{"compound": "solid In2(C10H22N2O2)(iPr)4 (C10H22N2O2 has SMILES CC(C)(C)N([O-])CCN([O-])C(C)(C)C)", "system": "molecular crystal, space group P21/c, 4 formula units per primitive cell, hypothetical packing copied from the Ga analogue", "method": "rev-vdW-DF2", "remark": "the real compound may be bridged, and far less volatile", "mean distance between bonded indium and oxygen atoms [Å]": 2.170, "mean distance between bonded indium and carbon atoms [Å]": 2.215, "mean distance between bonded indium and nitrogen atoms [Å]": 2.327, "smallest intermolecular C–C separation [Å]": 3.33, "smallest intermolecular H–H separation [Å]": 2.22, "shortest intermolecular carbon–hydrogen contact distance [Å]": 2.80}